formula & space group & method & shear modulus [GPa] & Young's modulus [GPa] & Poisson ratio & density [g/cm³] & hydrostatic bulk modulus [GPa] & universal anisotropy index \\
\hline
Ag$_{2}$ZnSiTe$_{4}$ & I$\bar{4}$2m & r2SCAN+rVV10 & 15.9 & 43.2 & 0.36 & 5.78 & 50.1 & 0.70 \\
ZnInF$_{4}$ & P1 & r2SCAN meta-GGA & 30.4 & 81.3 & 0.34 & 5.70 & 76.3 & 1.2 \\